Calculated properties

Task: estimate the DFT (PBEsol) result for Ba1 Cu2 Ga1 (R-3m, rhombohedral).
Answer: shear modulus G 23 GPa and E-modulus 61 GPa

Q: What does r2SCAN meta-GGA give for Ba3 In1 N1 (Pm-3m, cubic)?
A: The volume per atom is 35.1 Å^3/atom.

Q: What does r²SCAN+rVV10 give for Ca4 N2 S1 (110) (I4_1/amd, tetragonal)?
A: The specific surface energy is 0.96 J/m2.

Task: estimate the r²SCAN+rVV10 result for Ti2Rh5Sn (Pbam).
Answer: shear modulus G 112 GPa and E-modulus 287 GPa

Task: estimate the DD-RSH-CAM with spin-orbit coupling result for Al2 Ge1 N4 Zn1 (I-42m, tetragonal).
Answer: calculated minimum direct energy gap less the fundamental gap with the dielectric-dependent range-separated hybrid DD-RSH-CAM 0.00 eV

Task: estimate the r²SCAN+rVV10 result for hexagonal lithium zinc antimonide (P6_3mc, hexagonal).
Answer: crystal density 5.37 g/cc, E_hull (compound itself excluded from the hull) -53 meV/atom and cohesive energy per atom 2.46 eV/atom
As measured, it has a density of 5.222 g/cm³ (GaGeLi type).

Q: What does r²SCAN+rVV10 give for a neutral Te vacancy in Ag2HgGeTe2S2 (C2)?
A: The vacancy-induced Δμ_tot is 0.00 Bohr magnetons.

Task: estimate the HSE06 hybrid DFT result for Ga1 H1 Si1 Sr1 (P3m1, trigonal).
Answer: calculated minimum direct band gap 1.72 eV

Task: estimate the r²SCAN+rVV10 result for B2 C2 Mg1 (Pnnm, orthorhombic).
Answer: magnetization M 0.00 μ_B/atom

Q: What does HSE06 hybrid DFT give for NaSmGeO4 (Pnma)?
A: The crystal density is 5.05 g/cc and the E_hull (compound itself excluded from the hull) is -29 meV/atom.
Measurements on NaSmGeO4 (Pna21) find a density of 5.13 g/cm³ (single crystal, X-ray density, X-ray diffraction).

Q: What does r²SCANh give for As16 N1 P15 Si16 Zn16 (C2, monoclinic)?
A: The ΔHf is -0.34 eV/atom.

Task: estimate the r2SCAN meta-GGA result for Ag1 Cu72 Si23 (P-6m2, hexagonal).
Answer: magnetization M 0.00 μ_B/atom

Q: What does the study of a defect (r²SCAN, against HSE06's band edges) give for the beryllium interstitial (Be_i) in Gd2S3-type yttrium sesquioxide?
A: The defect formation energy E_f (EF at midgap, most favorable chemical potentials) is -2.92 eV and the interstitial formation energy at mid-gap (elemental reference) is -3.11 eV.

Q: What does r2SCAN meta-GGA give for BaZn11 (I41/amd)?
A: The volume per atom is 16.5 Å^3/atom.

Q: What does r2SCAN meta-GGA give for LuTiTaO6 (P21/c)?
A: The crystal density is 8.03 g/cc, the E_hull (compound itself excluded from the hull) is -3 meV/atom and the cohesive energy per atom is 7.24 eV/atom.

Q: What does r2SCAN meta-GGA give for As1 B16 Co15 (Cm, monoclinic) (remark: the magnetic order is undecided)?
A: The magnetization M is 0.02 μ_B/atom.